Simulation summary

orthorhombic Sr-La-Ag compound SrLaAg₁₀ (Pmmm, no. 47) by DFT-r2SCAN → nearest-neighbour Ag–Ag distance 2.80 Å, distance between the nearest lanthanum and silver atoms 3.25 Å, distance between the nearest strontium and silver atoms 3.28 Å